First-principles data

Sc4AsSb2Bi (P2/m, monoclinic) (-2.4% biaxial strain in the (001) plane) was studied in OFR2, where its D(E) averaged from about 0.2 eV below to about 0.2 eV above E_F equals 0.171 states/eV per atom. Within HSE06, GaCdF6 (R-3, rhombohedral) is found to have a D(E) averaged from about 0.2 eV below to about 0.2 eV above E_F of 0.937 states/eV per atom.